DFT results

Calculations on a-In-Ga-O (In:Ga = 1:2) containing an H_i defect (averaged over sites) with HISS (remark: a learned potential made the glass; not checked against measurements; some of its traps are shallow in r2SCAN, and may ionise in a larger cell) yield an energy difference at charge -1 (hydroxyl next to two trapped electrons minus hydride) of -0.19 eV. Calculations on a-In-Si-O (In:Si = 5:1) containing an H_i defect (averaged over sites) with DD-PBE0 (remark: a learned potential made the glass; not checked against measurements; some of its traps are shallow in r2SCAN, and may ionise in a larger cell) yield an energy difference at charge -1 (hydroxyl next to two trapped electrons minus hydride) of -0.71 eV. With HSE06 (relaxed in HSE06), we obtain for a-In-Ti-O (In:Ti = 5:1) containing an H_i defect (averaged over sites) (remark: a learned potential made the glass; not checked against measurements; some of its traps are shallow in r2SCAN, and may ionise in a larger cell) an energy difference at charge -1 (hydroxyl next to two trapped electrons minus hydride) of -0.65 eV.